First-principles data

| formula | symmetry | case | method | mean outward shift of the defect site's first shell of neighbours [Å] | largest shift of a host atom [Å] |
|---|---|---|---|---|---|
| Ga2TeSe | P-6m2, no. 187 | Se_Te^× defect, periodic cell with 32 atoms | PBE+D3(BJ) | -0.065 | 0.065 |
| Ga2AlP3 | P3m1 | neutral Al vacancy (site 1 of 2), 36-atom cell | PBE | -0.069 | 0.153 |
| ε-In2S3 | - | V_S^× defect, periodic cell with 30 atoms | PBEsol | -0.178 | 0.579 |
| Na6Cl5I | Cmmm, no. 65 | V_Na^× defect (site 1 of 4), periodic cell with 24 atoms | PBEsol | -0.039 | 0.459 |
| Ge5Si3 | P3m1 | neutral Ge-on-Si antisite (site 1 of 3), 32-atom cell | PBE | 0.038 | 0.047 |
| CuAl6 | C2/m | neutral Al vacancy (next to 11 Al and 1 Cu), 28-atom cell | PBE | -0.051 | 0.128 |
| PbSnSSe | R3m | neutral Se vacancy, 28-atom cell | PBEsol | -0.099 | 0.263 |
| OsRuAl4 | C2/m | neutral Al vacancy (next to 9 Al, 3 Os and 2 Ru), 36-atom cell | PBEsol | -0.036 | 0.250 |
| TiAg2BaS4 | I222, no. 23 | Ti_Ag^× defect, periodic cell with 32 atoms | r2SCAN | -0.163 | 1.042 |
| Zn2SeTe | P3m1, no. 156 | V_Te^× defect, periodic cell with 36 atoms | PBE | -0.337 | 0.725 |
| Zr2Sn2S3Se5 | P1 | neutral Sn vacancy (next to 1 S and 5 Se), 24-atom cell | PBE+D3(BJ) | -0.337 | 1.103 |
| NiFeLi2O4 | I-4m2, no. 119 | V_Li^× defect (site 1 of 2), periodic cell with 32 atoms | LDA | 0.048 | 0.100 |
| AlIn2NAs2 | Imm2, no. 44 | V_N^× defect, periodic cell with 30 atoms | r2SCAN | 0.245 | 0.886 |
| W2Mo2S5Se3 | P3m1 | neutral Se-on-S antisite (site 3 of 5), 36-atom cell | r²SCAN+D3(BJ) | 0.040 | 0.046 |
| YRuBi | F-43m | neutral Bi vacancy, 24-atom cell | PBE | 0.181 | 0.280 |
| TiMoN | P31m | neutral N vacancy (site 1 of 2), 27-atom cell | PBE | 0.016 | 0.031 |